Simulation summary

* zinc-blende aluminium phosphide in F-43m, point defect C_i: hybrid DFT (HSE06) (remark: a lower state may be missing; this method missed its lab check) E(+1/0) - E_VBM 0.86 eV, E_CBM - E(+1/0) 1.43 eV, E(0/-1) - E_VBM 1.76 eV, E_CBM - E(0/-1) 0.52 eV